Calculated properties

Within r2SCAN+SOC, conduction electrons in tetrarooseveltite (AsBiO4) is found to have a Seebeck coefficient at 600 K (doping 1e+18 per cm³) of -664 μV/K, a Seebeck coefficient at 600 K (doping 1e+19 per cm³) of -466 μV/K, a Seebeck coefficient at 600 K (doping 1e+20 per cm³) of -272 μV/K and a Seebeck coefficient at 600 K (doping 1e+21 per cm³) of -105 μV/K.